Be$_3$HgZn$_3$S$_7$ in #160
functional: hybrid DFT (HSE06)
lattice parameter a: 3.694 Å
cell length c: 64.58 Å
crystal density: 4.231 g/cm^3
mean distance to the closest neighbouring atom: 2.202 Å

Sc$_6$RuSe$_2$ in #189
functional: DFT (r2SCAN)
volume per atom: 20.1 Å³/atom

Ga$_4$N$_3$P in #160
functional: DFT (PBEsol)
density of states within about 0.2 eV of the Fermi energy: 0.069 states/eV per atom

Sc5Al3 in P4/mmm
functional: MACE-MPA-0 (machine-learned potential)
formation energy: -0.34 eV atom⁻¹

Na4Li4HfSnO8 in P-1
functional: MACE-MPA-0 (machine-learned potential)
formation energy: -2.15 eV atom⁻¹

La$_2$BiTe in #67
functional: DFT (LDA)
volume per atom: 33.5 Å³/atom

CdSnAs$_2$ in #25
functional: DFT (PBEsol)
theoretical VBM–CBM gap: 0.00 eV
measured: CdSnAs2 (chalcopyrite, I-42d): band gap 0.26 eV

PtNiCu$_2$Al$_6$ in #156
functional: hybrid DFT (HSE06)
remark: doubtful: it includes the strain energy of another functional's geometry
formation energy: -0.58 eV atom⁻¹

YZn$_2$Sn$_2$ in #129
functional: HSEsol
density of states within about 0.2 eV of the Fermi energy: 0.363 states/eV per atom

TaNbInGe in #164
functional: DFT (PBEsol)
theoretical VBM–CBM gap: 0.00 eV

RbCoO$_2$ in #194
functional: DFT (r2SCAN)
remark: without LO-TO splitting
highest optical phonon frequency at Γ: 594 1/cm

Ir$_7$Sn in #225
functional: DFT (PBEsol)
crystal density: 20.84 g/cm^3
mean distance to the closest neighbouring atom: 2.742 Å
lattice parameter a: 7.757 Å
average distance from the Ir site to its 12 nearest neighbors: 2.742 Å

Ti in Pm-3n
functional: r2SCAN+SOC
density of states within about 0.2 eV of the Fermi energy: 1.550 states/eV per atom
maximum local spin moment: 0.672 Bohr magnetons
highest atom-resolved orbital moment m$_L$ in absolute value: 0.008 Bohr magnetons

Al2Te3 in I41md
functional: evGW0@r2SCAN
theoretical VBM–CBM gap: 3.01 eV
measured: Al2Te3 (phase not stated): band gap 2.5 eV

Mo$_2$Cu$_3$Ni$_3$ in #187, shear strain of +2.4% between the [0001] and [11$\bar{2}$0] directions
functional: MACE-MPA-0 (machine-learned potential)
elastic strain energy: 1.363 meV/atom
shear stress: 1.443 GPa

Ru$_2$BiO$_6$ in #162, (0001) plane strained biaxially by +1%
functional: DFT (LDA)
remark: doubtful: the average over energy may be far from the value at the Fermi level itself, and can even change the other way
density of states within about 0.2 eV of the Fermi energy: 0.782 states/eV per atom

VMo$_3$S$_7$Se in #8
functional: r2SCAN+D3(BJ)
density of states within about 0.4 eV of the Fermi energy: 0.283 states/eV per atom

MgCd$_5$Te$_6$ in #156, constrained to the MgZn$_5$Te$_6$ lattice
functional: MN15
theoretical lowest direct bandgap: 3.206 eV

double perovskite Sr$_2$AlTaO$_6$
functional: DFT (r2SCAN)
m$_e$*: 0.84 m0

Ta5WV4 in P4/mmm
functional: GAM
formation energy: 0.01 eV atom⁻¹

C26H34N4 in P-1, at 1 GPa
functional: SCC-DFTB+LJ (tight binding)
remark: doubtful
m$_e$*: 6.75 m0

In$_6$TeSe$_2$S$_3$ in #156, uniaxial strain ε = -3% along [11$\bar{2}$0]
functional: revPBE0
remark: doubtful
theoretical lowest direct bandgap: 1.208 eV

MgCuGaTe$_3$ in #8
functional: PET-OMat-S+D3(BJ) (machine-learned potential)
formation energy: -0.37 eV atom⁻¹

LaNi$_3$PtAl$_6$ in #38
functional: r2SCAN-L
remark: doubtful: it includes the strain energy of another functional's geometry
formation energy: -0.71 eV atom⁻¹